{"formula": "SrMoO3 (strontium molybdenum trioxide)", "sg": "Pm-3m, no. 221", "xc": "GGA-PBEsol", "density [g/cm^3]": 6.24, "DOS at E_F [per eV per atom]": 0.35, "measured": "SrMoO3 (cubic perovskite, Pm-3m): density 6.127 g/cm³ (theoretical density)"}